First-principles data

With DFT (LDA), we obtain for a sheet of CrSe2 (+2% uniaxial strain in its plane, at right angles to a shortest lattice vector) a DOS near E$_F$ (about ±0.2 eV) of 0.872 states/eV per atom, a spin polarisation near the Fermi level of 88.54 %, a maximum site-projected spin moment of 2.278 μB, an E$_{strain}$ of 2.134 meV/atom and an in-plane uniaxial stress (+ tensile, − compressive) of 1.084 N/m.

With WC, we obtain for CoPd in #187 a DOS near E$_F$ (about ±0.2 eV) of 1.005 states/eV per atom, an average Fermi velocity of 3.399 10⁵ m/s, a spin polarisation near the Fermi level of -73.07 % and a maximum site-projected spin moment of 1.919 μB. When CoPd (phase not stated) is measured, the ordered moment is 2 μB (for Co, neutron diffraction).

With DFT-PBE, we obtain for CdSiO$_2$ in #187 a DOS near E$_F$ (about ±0.2 eV) of 0.055 states/eV per atom.

Calculations on hcp Sc in P63/mmc (at 1.5 GPa) with revPBE yield a DOS near E$_F$ (about ±0.2 eV) of 2.013 states/eV per atom and an average Fermi velocity of 2.294 10⁵ m/s.

Calculations on 211 MAX phase Zr$_2$CAl (using the Zr$_2$CSn cell parameters) with DFT-r2SCAN yield a DOS near E$_F$ (about ±0.2 eV) of 0.301 states/eV per atom.

With DFT-r2SCAN, we obtain for RuNbN$_2$ in #166 a DOS near E$_F$ (about ±0.2 eV) of 0.391 states/eV per atom and an average Fermi velocity of 5.916 10⁵ m/s.

With SCAN, we obtain for GaBi in #216 (using the GaSb cell parameters) (remark: doubtful) a DOS near E$_F$ (about ±0.2 eV) of 0.069 states/eV per atom.

With vdW-DF, we obtain for Sr$_2$ZrRuO$_6$ in #87 a DOS near E$_F$ (about ±0.2 eV) of 0.296 states/eV per atom, a spin polarisation near the Fermi level of -98.80 % and a maximum site-projected spin moment of 1.352 μB.

Calculations on Cu$_2$AgSn in #225 (using the Cu$_2$NiSn cell parameters) with DFT (LDA) yield a DOS near E$_F$ (about ±0.2 eV) of 0.184 states/eV per atom and an average Fermi velocity of 13.81 10⁵ m/s.

Calculations on SnGe9 in R3m (-2.4% uniaxial strain along [1-100]) with DFT-PBE (remark: doubtful: the k-mesh, or the interpolation on it, may be too coarse) yield a DOS near E$_F$ (about ±0.2 eV) of 0.047 states/eV per atom.

With DFT (LDA), we obtain for Fe$_2$CoNi in #123 a DOS near E$_F$ (about ±0.2 eV) of 1.131 states/eV per atom, an average Fermi velocity of 3.016 10⁵ m/s, a spin polarisation near the Fermi level of -32.77 % and a maximum site-projected spin moment of 2.470 μB.

With r²SCAN+rVV10, we obtain for TaMoS4 in P-6m2 (+1.5% biaxial strain in the (0001) plane) a DOS near E$_F$ (about ±0.2 eV) of 0.385 states/eV per atom.